* B$_{2}$Rh$_{3}$Sc in P$\bar{6}$2m: DFT-r2SCAN crystal density 8.28 g cm⁻³, decomposition energy ΔE$_{d}$ (compound minus competing phases) 21 meV atom⁻¹, cohesive energy per atom 6.17 eV atom⁻¹, DOS(E$_{F}$) 0.38 per eV per atom
* CaO$_{5}$Te$_{2}$ in Pbcn: r2SCAN+rVV10 crystal density 4.56 g cm⁻³, decomposition energy ΔE$_{d}$ (compound minus competing phases) 32 meV atom⁻¹, cohesive energy per atom 4.45 eV atom⁻¹
* FeKSe$_{2}$ in C2/c: r2SCAN+rVV10 crystal density 3.88 g cm⁻³, decomposition energy ΔE$_{d}$ (compound minus competing phases) -53 meV atom⁻¹, cohesive energy per atom 3.72 eV atom⁻¹
* La7RuPt2 in Cmc21: DFT-PBEsol crystal density 8.55 g cm⁻³, DOS(E$_{F}$) 1.07 per eV per atom
* α-CdCrO$_{4}$: DFT-r2SCAN crystal density 4.41 g cm⁻³, decomposition energy ΔE$_{d}$ (compound minus competing phases) -109 meV atom⁻¹, cohesive energy per atom 4.36 eV atom⁻¹ [experimental value: density = 4.5 g/cm³ (orthorhombic, 298 K)]
* BKMgO$_{3}$ in P2$_{1}$3: DFT-r2SCAN crystal density 2.57 g cm⁻³, decomposition energy ΔE$_{d}$ (compound minus competing phases) 1 meV atom⁻¹, cohesive energy per atom 5.51 eV atom⁻¹ [experimental value: density = 2.543 g/cm³ (powder, X-ray density, X-ray diffraction)]
* InLiPb$_{2}$S$_{4}$ in C2/m: r2SCAN+rVV10 crystal density 6.10 g cm⁻³, decomposition energy ΔE$_{d}$ (compound minus competing phases) 52 meV atom⁻¹, cohesive energy per atom 3.69 eV atom⁻¹
* Br$_{4}$Li$_{2}$Mg in I$\bar{4}$2m: r2SCAN+rVV10 crystal density 3.09 g cm⁻³, decomposition energy ΔE$_{d}$ (compound minus competing phases) 56 meV atom⁻¹, cohesive energy per atom 3.24 eV atom⁻¹
* AsTeI in Pnma: r2SCAN+D4 crystal density 5.65 g cm⁻³
* B$_{2}$BaGe$_{2}$O$_{8}$ in P$\bar{3}$c1: DFT-PBEsol crystal density 4.24 g cm⁻³
* Li3BaZn in R-3m: DFT-r2SCAN crystal density 2.74 g cm⁻³, cohesive energy per atom 1.68 eV atom⁻¹
* AsGaTeZn in Cc: r2SCAN+rVV10 crystal density 5.54 g cm⁻³, decomposition energy ΔE$_{d}$ (compound minus competing phases) 60 meV atom⁻¹, cohesive energy per atom 3.00 eV atom⁻¹